TiSi2 (space group Cmcm), randomly placed Ti vacancies, 6.1 defects per 100 lattice sites, i.e. 18% of the Ti sublattice by DFT (PBEsol) -> typical nearest-neighbour Ti–Ti separation 3.20 angstrom, typical nearest-neighbor distance from Ti to Si 2.54 angstrom, typical nearest-neighbour Si–Si separation 2.42 angstrom